Simulation summary

MgSrBa2O in #123 / DFT-PBEsol (remark: doubtful: the cell and its end members may not have kept one structure) / mixing enthalpy with respect to Pm-3m Ba3MgO and Pm-3m Sr3MgO: 0.108 meV atom⁻¹